With DFT (r2SCAN), we obtain for Ir2SmSi2 (I4/mmm) an electronic density of states at the Fermi level N(EF) of 0.38 per eV per atom.
Calculations on LaMgPt2 (R-3m) with DFT (r2SCAN) yield a ρλ product along the least favorable axis of 30.1 ×10⁻¹⁶ Ω m².
With DFT (r2SCAN), we obtain for Au8Cr (I4/mmm) a magnetization M of 0.51 μB/atom.
With r2SCAN shifted to the HSE06 gap, we obtain for CuHfF6 (C2/m) a principal refractive index at 589 nm (axis inclined 63° to c) of 1.42, a refractive index at 589 nm for light polarized at 3° to b of 1.43 and a refractive index for 589 nm light polarised at an angle of 21° to the a-axis of 1.43.
Calculations on U3O8 (Cmmm) with r2SCAN+U shifted to the HSE06 gap yield a calculated absorption onset relative to the band gap of 0.11 eV, an E_onset (direct absorption, α = 10/μm) of 3.24 eV, a linear absorption coefficient (direct transitions, 589 nm) of 0.00 per μm and an ideal solar cell efficiency for a 0.5 μm thick absorber with direct absorption only of 5.1 %.
With DFT (r2SCAN), we obtain for PdMg5 (P4/mmm) an imaginary dielectric function ε2 (interband only) at 3 eV of 3.6 and an imaginary dielectric function ε2 (interband only) at 5 eV of 1.6.
Calculations on Cr5Si3 (I4/mcm) with DFT (r2SCAN) yield an unscreened intraband plasma energy of 1.42 eV, an energy of the lowest-lying plasmon of 21.88 eV, a fraction of incident sunlight absorbed by an opaque specimen of 45 %, a light transmittance τv of a 10 nm layer of 20 % and an average imaginary part of the interband relative permittivity (800–2500 nm) of 36.
With r2SCAN+rVV10 shifted to the HSE06 gap, we obtain for NaSb (P21/c) a calculated absorption onset relative to the band gap of 0.24 eV, an E_onset (direct absorption, α = 10/μm) of 1.46 eV, a linear absorption coefficient (direct transitions, 589 nm) of 24 per μm and an ideal solar cell efficiency for a 0.5 μm thick absorber with direct absorption only of 23.9 %.